Calculated properties

1. β-Si₃N₄(101̄0) (NH₂: 4.5 nm⁻², NH: 4.5 nm⁻²), etch step (*N)3Si(OH) + H2O(g) → (*N)2Si(OH)2 + *NH (H2O breaking the Si-N back bond), supercell cross-section 1.32 nm²: RPBE//r2SCAN+rVV10 (remark: not checked against measurements) adsorption energy E_ads before reaction (negative = exothermic) -0.20 eV, ΔE_rxn (separated reactants → product, best site found) 0.18 eV
2. clean Si(001)-2×1, reaction NH3(g) → NH2* + H* (dissociative adsorption) at facing atoms of two dimer rows (bare Si and bare Si), 2.36 nm² cell: r2SCAN+rVV10 (remark: not checked against measurements) adsorption energy E_ads of the reactant (negative = exothermic) -1.67 eV
3. amorphous SiO₂ containing 1.4 free OH per nm², ligand transfer O* + PCl3 → O-PCl2* + Cl*, which hands Cl to a top Si atom (originally bonded to 4 O), 1.45 nm^2 surface supercell: HSE06-D3(BJ)//r2SCAN+rVV10 (remark: not checked against measurements; one patch of a glass that a learned potential made; the site is in a strained three-membered ring; the surface is metastable, as it has a lower form) E_ads before reaction (negative = bound) -0.57 eV, ΔE from the separated reactants to the product -1.68 eV, ΔE_rxn (separated reactants → product, most favourable site found) -1.82 eV
4. hydrogen-passivated Ge(100)-2×1 surface with one hydrogen atom on each dimer atom, etch step (*Ge)2(*GeH)GeH + NH3(g) → (*Ge)(*GeH)GeH(NH2) + *GeH (NH3 breaking the Ge-Ge back bond), supercell cross-section 1.28 nm²: rev-vdW-DF2//r2SCAN+rVV10 (remark: not checked against measurements) adsorption energy E_ads before reaction (negative = exothermic) -0.25 eV, reaction energy ΔEr (product relative to isolated reactants) 0.97 eV
5. F/Si₀.₅Ge₀.₅(100)-(2×1) at a coverage of one F on each dimer atom, etch step (*Si)2SiF2 + HF(g) → (*Si)SiF3 + *SiH (HF breaking the Si-Si back bond; once the site has reacted with 1 F2), reactant geometry at Si: r(Si–F) = 1.59, 1.59 Å and r(Si–Si) = 2.33, 2.34 Å, scissile bond 2.34 Å, A_cell = 1.22 nm²: r2SCAN+rVV10 (remark: not checked against measurements; one random arrangement of the alloy) adsorption energy E_ads before reaction (negative = exothermic) -0.54 eV, reaction energy ΔEr (product relative to isolated reactants) -1.31 eV
6. stepped 4H-SiC(0001̄) surface with bilayer steps, H-terminated except at the reaction site, reaction C2H2(g) → C2H2* (addition to dangling bonds; one C atom bonds to each site) at two neighbouring atoms of a step's edge (bare Si and bare Si), periodic surface cell, 2.62 nm²: HSE06-D3(BJ)//r2SCAN+rVV10 (remark: not checked against measurements; a structure isn't fully relaxed; its electronic state is in doubt) E_ads before reaction (negative = bound) -0.20 eV, ΔE_rxn from the separated reactants to the product -4.34 eV
7. hydroxylated wurtzite ZnO(0001) with 5.6 bridging OH/nm², reaction O-ZnEt* + O3 → O-Zn(OOOEt)* (oxidant's insertion; following O-H* + ZnEt2 → O-ZnEt* + C2H6; the grafted Zn is bonded to one O and one OH of the surface), periodic surface cell, 1.08 nm²: r2SCAN+rVV10 (remark: not checked against measurements; an electron probably moves on adsorption; its electronic state is in doubt; the polar slab has an unscreened field; the surface has already gained unpaired spins) E_ads before reaction (negative = bound) -1.82 eV
8. m-HfO₂(1̄11), clean surface, ligand transfer O* + Hacac → O-H* + acac*, which hands acac to a top Hf atom (originally bonded to 6 O), 1.31 nm^2 surface supercell: rev-vdW-DF2//r2SCAN+rVV10 (remark: not checked against measurements) E_ads before reaction (negative = bound) -1.45 eV, ΔE from the separated reactants to the product -2.15 eV, reaction energy (from the separated reactants to the product, in the surface's lowest form found) -2.39 eV
9. (001) surface of SnF₄, ligand transfer F* + Si(CH3)4 → CH3* + SiF(CH3)3, which hands CH3 to a top Sn atom (originally bonded to 6 F), 1.65 nm^2 surface supercell: HSE06-D3(BJ)//r2SCAN+rVV10 (remark: not checked against measurements) E_ads before reaction (negative = bound) -0.30 eV, reaction energy at infinite separation of both reactants and products -1.59 eV
10. clean (111) surface of rhodium, etch step CHF3(g) → CHF2 (on 1 Rh) + F (on 1 Rh) (CHF3 breaking its C-F bond), 0.99 nm^2 surface supercell: r2SCAN+rVV10 (remark: not checked against measurements; r2SCAN+rVV10's magnetism here may be an artefact) E_ads before reaction (negative = bound) -0.30 eV, ΔE from the separated reactants to the product -0.35 eV
11. AlN (101̄0) facet with one Al–NH₂ bond per top Al and one N–H bond per top N, reaction N-H* + GaMe3 → N-GaMe2* + CH4 (first ligand exchange), slab area 0.93 nm² per cell: rev-vdW-DF2//r2SCAN+rVV10 (remark: not checked against measurements) adsorption energy E_ads of the reactant (negative = exothermic) -0.88 eV, energy of reaction ΔEr (reactants and products both separated) -0.81 eV, final-state energy with the by-product desorbed, referenced to the isolated reactants (best site found) -1.63 eV, reaction energy ΔEr before product desorption, referenced to the separated reactants -0.67 eV